Computed values

At the DFT-HSE06 level, KS₄SiY [P2₁, No. 4] shows a theoretical smallest direct band-gap energy Eg,dir of 3.91 eV.